| formula | space group | method | remark | energy of mixing ΔE_mix (reference states: Hf₄Ni₃Au and Hf₄Ni₃Cu, both in space group Pm) [meV atom⁻¹] |
|---|---|---|---|---|
| AuCuNi₆Hf₈ | No. 8 | DFT (LDA) | doubtful: it includes the strain energy of another functional's geometry | -1.248 |